HSE06 ΔSCF on r2SCAN+rVV10 geometries gives a C atom (bonded to O, and to O and Hf of the surface) of intact adsorbed CO on clean (001) face of HfO2 in the monoclinic phase (coverage 0.95 per nm²) (remark: its lab check passed, but had no case like this; the surface is metastable, as it has a lower form; a bond of the surface opens; less sure, as electrons probably drifted into a level that the hole pulls down) an E_B(C 1s) (adsorbate-free surface E_vac = 0, calibrated to one experimental line) of 293.49 eV.
HSE06 ΔSCF on r2SCAN+rVV10 geometries gives a C atom (bonded to 2 H, O and C) of intact adsorbed BuOH on hydroxylated anatase TiO2(001), with 4.7 terminal OH per nm² (coverage 0.78 per nm²) (remark: the real surface's full reconstruction is left out) an E_B(C 1s) (adsorbate-free surface E_vac = 0, calibrated to one experimental line) of 292.19 eV.
PBEsol ΔSCF on r2SCAN+rVV10 geometries gives a C atom (in C10H26MoN3O; bonded to N and 3 C; one of 2 alike) of the adsorbed product of the step O-Mo(NtBu)2(NMe2)* + H2O → O-Mo(NtBu)(NHtBu)(NMe2)(OH)* (earlier: Mo(NtBu)2(NMe2)2 binds at O-H and loses NMe2 as HNMe2) on α-cristobalite SiO2(101) with 4.9 single silanols per nm² (coverage 0.61 per nm²) (remark: its lab check passed, but had no case like this; the product may have lower forms) an E_B(C 1s) (adsorbate-free surface E_vac = 0, calibrated to one experimental line) of 291.76 eV.
r2SCAN ΔSCF on r2SCAN+rVV10 geometries predicts that a C atom (in C6H17N2Si; bonded to 3 H and Si) of reacted SiMe2(NMe2)2 (split into C6H17N2Si (on N and Si) and H (on N)) on bare (0001) face of beta-Si3N4 (coverage 0.67 per nm²) (remark: its lab check passed, but had no case like this; the surface is metastable, as it has a lower form; other products may be lower) has an E_B(C 1s) (adsorbate-free surface E_vac = 0, calibrated to one experimental line) of 289.95 eV.